DFT results

With DFT (PBEsol), we obtain for Th2NAsO (P1, #1) a mean electron mass of 0.65 electron masses.
Calculations on Cd3STe2 (Imm2, #44) (-2% biaxial strain in the (001) plane) with DFT (PBEsol) yield a mean electron mass of 0.07 electron masses.
With r2SCAN+D3(BJ), we obtain for C12H4N2O2 (P-1, #2) (remark: doubtful: the gap is so narrow that the bands may be inverted) a mean electron mass of 2.03 electron masses.
Calculations on Sr2Ca2Sb2S (I4/mmm, #139) with MS-PBEl yield a mean electron mass of 0.29 electron masses.
Calculations on C9H11ClN2O (P-1) (at 1.5 GPa) with r2SCAN+D4 (remark: doubtful: the cell may not be fully relaxed) yield a mean electron mass of 4.83 electron masses.
Calculations on NaBa4Ta3O12 (Im-3m, #229) (+4.5% shear strain between [110] and [001]) with HSEsol+SOC (remark: doubtful: the result may have an error that comes from the set-up or the analysis) yield a mean electron mass of 0.74 electron masses.
With DFT (PBEsol), we obtain for Al5AgSeS7 (R3m) a mean electron mass of 0.25 electron masses.
Calculations on C20H17ClN2O4 (P1, #1) (at 4 GPa) with r2SCAN+D3(BJ) (remark: doubtful) yield a mean electron mass of 4.64 electron masses.